DFT results

* Mg substituting for W in amorphous W₅₀Si₂₀N₃₀, mean over sites: r2SCAN (remark: not checked against measurements; a learned potential made the glass; only 2 sites gave a value; sites were chosen for an easy hop of the host's atom) impurity–vacancy binding energy with a neighboring V_W (positive values mean attraction) 0.33 eV, activation energy of the vacancy hop relative to that of W itself (difference in barriers minus vacancy binding) -1.87 eV
* Ru substituting for W in amorphous W₃₉Si₂₃N₃₈, mean over sites: PBEsol on r²SCAN geometries (remark: not checked against measurements; a learned potential made the glass; some hops differ from the host atom's; sites were chosen for an easy hop of the host's atom) impurity–vacancy binding energy with a neighboring V_W (positive values mean attraction) 0.07 eV, activation energy of the vacancy hop relative to that of W itself (difference in barriers minus vacancy binding) -0.15 eV
* Sb substituting for W in amorphous W₄N, mean over sites: r2SCAN (remark: not checked against measurements; a learned potential made the glass; only 2 sites gave a value; sites were chosen for an easy hop of the host's atom) impurity–vacancy binding energy with a neighboring V_W (positive values mean attraction) 0.94 eV, migration energy for exchange with a neighbouring W vacancy 0.53 eV, activation energy of the vacancy hop relative to that of W itself (difference in barriers minus vacancy binding) -1.36 eV